Task: estimate the DFT (PBE) result for In3Ga3Al2N8 (Cm) (+3% biaxial strain in the (100) plane).
Answer: hole mass (harmonic mean over directions) 0.353 m_e, energy relative to the unstrained cell 21.61 meV/atom and mean in-plane stress, positive in tension 8.439 GPa

Task: estimate the DFT (PBEsol) result for CaSrTi2O6 (Amm2).
Answer: hole mass (harmonic mean over directions) 1.216 m_e

Q: What does DFT (PBE) give for trigonal ordered Ge0.25Si0.75 (P3m1) (biaxially strained by +1.2% in the (0001) plane) (remark: doubtful: the gap is so narrow that the bands may be inverted)?
A: The hole mass (harmonic mean over directions) is 0.169 m_e.

Task: estimate the DFT (PBEsol) result for trigonal aluminum antimonate (P3221) (remark: doubtful).
Answer: hole mass (harmonic mean over directions) 9.231 m_e

Task: estimate the vdW-DF-cx result for monoclinic ZrO2 (P21/c) (-3% biaxial strain in the (001) plane) (remark: doubtful).
Answer: hole mass (harmonic mean over directions) 2.109 m_e

Task: estimate the DFT (PBEsol) result for thortveitite-type YDS (under uniaxial strain of +1% in the [001] direction).
Answer: hole mass (harmonic mean over directions) 2.629 m_e, energy relative to the unstrained cell 0.426 meV/atom and uniaxial stress, positive in tension 1.198 GPa

Q: What does DFT (PBE) give for a 2D form of BiSbSeTe2?
A: The hole mass (harmonic mean over directions) is 0.310 m_e.

Q: What does GLLB-SC give for SnO2 (P42/nmc)?
A: The hole mass (harmonic mean over directions) is 1.399 m_e.

Q: What does rVV10 give for monoclinic GePtS2Se2 (P2/m) (remark: doubtful: the gap is so narrow that the bands may be inverted)?
A: The hole mass (harmonic mean over directions) is 0.161 m_e.

Task: estimate the GFN1-xTB (tight binding) result for B6N5P (Cm) (-2% biaxial strain in the (010) plane).
Answer: hole mass (harmonic mean over directions) 0.608 m_e, energy relative to the unstrained cell 14.77 meV/atom and mean in-plane stress, positive in tension -17.75 GPa

Q: What does DFT (PBEsol) give for forsterite (magnesium orthosilicate) (Pnma) (under uniaxial strain of +0.8% in the [100] direction)?
A: The hole mass (harmonic mean over directions) is 2.150 m_e, the energy relative to the unstrained cell is 0.262 meV/atom and the uniaxial stress, positive in tension is 1.303 GPa.

Q: What does vdW-DF2 give for trigonal TiSi3C4 (P3m1)?
A: The hole mass (harmonic mean over directions) is 0.756 m_e.

Task: estimate the DFT (PBEsol) result for In4SeS3 (Pm).
Answer: hole mass (harmonic mean over directions) 0.308 m_e

Task: estimate the DFT (PBEsol) result for CaMgMnO4 (Fmm2) (remark: doubtful).
Answer: hole mass (harmonic mean over directions) 1.869 m_e

Q: What does vdW-DF2 give for trigonal ZnCd4MgS6 (P3m1) (biaxially strained by +2.4% in the (10-10) plane)?
A: The hole mass (harmonic mean over directions) is 0.474 m_e.

Task: estimate the DFT (PBE) result for trigonal Be3Cd3SSe5 (P3m1) (biaxially strained by -1.5% in the (0001) plane).
Answer: hole mass (harmonic mean over directions) 0.399 m_e, energy relative to the unstrained cell 3.196 meV/atom and mean in-plane stress, positive in tension -1.547 GPa